DFT results

clean Cu(111), reaction Ru(tmm)(CO)3 → Ru(tmm)(CO)2* + CO* (Ru(tmm)(CO)3 = tricarbonyl(trimethylenemethane)ruthenium) at a full inhibitor layer of hexafluoroacetylacetone (enol) (bound by Hhfac → C5HO2F6* + ½ H2; 2.7 per nm²), less one molecule per cell,, 1.48 nm² cell
functional: r2SCAN+rVV10
remark: not checked against measurements; the inhibitors move aside, over an unknown barrier
ΔETS = ETS(with inhibitor) − ETS(without inhibitor), best site on each surface: -0.27 eV

bare W(110), WF6 adsorbed, 1.13 nm² cell
functional: transition-state theory on optB88-vdW//r2SCAN+rVV10
remark: not checked against measurements; a lower, reacted state exists
activation energy for molecular desorption from the Arrhenius equation at 250 °C: 1.65 eV
log10 of the molecular desorption rate constant in s⁻¹ at 150 °C: -2.7
log10 of the molecular desorption rate constant in s⁻¹ at 250 °C: 1.1
log10 of the molecular desorption rate constant in s⁻¹ at 350 °C: 3.7
log10 of the molecular desorption rate constant in s⁻¹ at 450 °C: 5.5

amorphous HfO₂ surface with 6.7 F atoms per nm², MoO2Cl2 adsorbed on a full inhibitor layer of butanethiol (bound by BuSH + F* → C4H9S* + HF; 4.2 per nm²), less one molecule per cell,, 1.19 nm² cell, gas at 10 Pa
functional: transition-state theory on optB88-vdW//r2SCAN+rVV10
remark: not checked against measurements; one patch of a glass that a learned potential made; the slab has a lower form; with estimated vibrations
base-10 logarithm of the equilibrium fractional coverage of the intact adsorbate at 400 °C, without reactions: -6.3

SiOCH model surface of methylated a-SiO₂ (2.8 Si-CH₃/nm², 1.4 OH/nm²), reaction O-H* + Ru(EtCp)(dmpd) → O-Ru(dmpd)* + EtCpH (Ru(EtCp)(dmpd) = (2,4-dimethylpentadienyl)(ethylcyclopentadienyl)ruthenium), 1.45 nm² cell, gas at 10 Pa
functional: transition-state theory on HSE06-D3(BJ)//r2SCAN+rVV10
remark: r2SCAN+rVV10 missed its lab check on sticking probabilities; one patch of a glass that a learned potential made; the slab may have a lower form
log10 of net reaction events per site per second at 150 °C, disregarding competing reactions: -17.6
log10 of net reaction events per site per second at 250 °C, disregarding competing reactions: -13.4
log10 of net reaction events per site per second at 350 °C, disregarding competing reactions: -10.7
log10 of net reaction events per site per second at 450 °C, disregarding competing reactions: -9.1

amorphous MoO₃ with 4.1 OH/nm² (model of the native oxide on Mo), reaction Ru(EtCp)(dmpd) → RuC14H20* (in which its Ru-C bond parts; Ru(EtCp)(dmpd) = (2,4-dimethylpentadienyl)(ethylcyclopentadienyl)ruthenium), 1.46 nm² cell, gas at 10 Pa
functional: transition-state theory on r2SCAN+rVV10
remark: this method missed its lab check on sticking probabilities; a spin crossing wasn't calculated; an approximate top, which may be no true saddle; an electron probably moves on adsorption; its electronic state is in doubt; one patch of a glass that a learned potential made; the adsorbed molecule is an ion; the path was followed in a higher electronic state; the product can fall back, so it assumes a further step that takes 1 s; with estimated vibrations
log10 of net reaction events per site per second at 150 °C, disregarding competing reactions: -0.3
log10 of net reaction events per site per second at 250 °C, disregarding competing reactions: -0.4
log10 of net reaction events per site per second at 350 °C, disregarding competing reactions: -1.1
log10 of net reaction events per site per second at 450 °C, disregarding competing reactions: -2.8

2×1 reconstruction of Si(100) with one NH₂ and one H coadsorbed on each dimer and NH₂ at the same end of every dimer in a row, reaction Si-H* + Ru(EtCp)2 → Si-Ru(EtCp)* + EtCpH (Ru(EtCp)2 = bis(ethylcyclopentadienyl)ruthenium) at a full inhibitor layer of butanethiol (bound by BuSH + NH2* → C4H9S* + NH3; 3.4 per nm²), less one molecule per cell,, 1.18 nm² cell
functional: optB88-vdW//r2SCAN+rVV10
remark: not checked against measurements; a spectator ligand has slipped on or left its metal; an unconfirmed saddle
transition-state energy relative to the separated reactants: 0.82 eV

bare TiN(100) slab, reaction C2H5S2* → C2H4S + S* + H* at a full inhibitor layer of 1,2-ethanedithiol (bound by ethanedithiol → C2H5S2* + ½ H2; 3.4 per nm²), 1.78 nm² cell
functional: r2SCAN+rVV10
atoms-in-molecules (AIM) charge of the reacting Ti atom at the transition state: 1.88 e
atoms-in-molecules (AIM) charge of the reacting N atom at the transition state: -1.71 e
atoms-in-molecules (AIM) charge of the reacting H atom at the transition state: 0.38 e

H-covered Ru(0001) (1 ML, fcc sites), reaction Hf(NEtMe)4 → Hf(NEtMe)3* + NEtMe* (Hf(NEtMe)4 = tetrakis(ethylmethylamido)hafnium), 1.01 nm² cell, gas at 10 Pa
functional: transition-state theory on optB88-vdW//r2SCAN+rVV10
remark: r2SCAN+rVV10 missed its lab check on sticking probabilities; a lower path may exist; another reaction may be faster; crowded by its periodic images; with estimated vibrations
log10[k(250 °C)/s⁻¹] for the adsorbed precursor state reacting: -3.9